DFT results

compound & case & theory & remark & H–F separation at the saddle point for the bond that forms [angstrom] & Mo–N separation at the saddle point for the bond that forms [angstrom] & d$_{TS}$(N–H) of the bond cleaved in the reaction [angstrom] & d$_{TS}$(Mo–F) of the bond cleaved in the reaction [angstrom] & lower limit on the imaginary-mode wavenumber at the TS [cm-1] & ZPE correction to the transition-state energy, relative to the separated reactants [eV] \\
\hline
θ-TaN(0001) slab with a complete layer of NH sitting where the next N atoms would be & reaction N-H* + MoF6 → N-MoF5* + HF, 0.89 nm² cell & r2SCAN+rVV10 & its electronic state is in doubt & 1.20 & 2.07 & 1.30 & 2.15 & 1017 & -0.05 \\